compound; symmetry; case; method; remark; formation enthalpy [eV/atom]
Au2CuSn3; Cm; -; PBEsol+D3(BJ); doubtful: it includes the strain energy of another functional's geometry; -0.15
Ba3B2As4; P212121; -; PET-OMat-S (machine-learned potential); -; -0.58
Nb2HfCN2; I4/mmm; -; PET-OMat-S (machine-learned potential); -; -1.02
IrPt2Te6; C2/m; -; DFT (PBE); -; -0.38
PdNi3Si2; P-3m1; -; DFT (PBE); -; -0.50
CuZn3O4; P3m1; -; DFT (PBE); doubtful: it includes the strain energy of another functional's geometry; -1.28
Ba2TiSnO6; P4/mmm; -; LAK; doubtful: it includes the strain energy of another functional's geometry; -2.96
K2Na3Ag3Se4; Cm; -; RPBE; doubtful: it includes the strain energy of another functional's geometry; -0.79
ZrMn4In8; I4/mmm; -; DFT (PBE); -; 0.13
ordered GaAs0.25P0.75; Amm2; -; SevenNet-l3i5 (machine-learned potential); -; -0.40
ZrTi5N6; C2/m; -; optB88-vdW; doubtful: it includes the strain energy of another functional's geometry; -2.15
potassium germanium triiodide; Pm-3m; -; r2SCAN+D3(BJ); -; -1.02
MgZnGe2O6; C2/c; -; SevenNet-l3i5 (machine-learned potential); -; -1.85
WReO6; P4/mmm; -; DFT (PBEsol); doubtful: it includes the strain energy of another functional's geometry; -1.94
NaV2O5; Pmmn; starting structure Pmn2_1; r2SCAN meta-GGA; -; -2.59
Y2Sc3N5; Immm; -; DFT (PBE); -; -2.00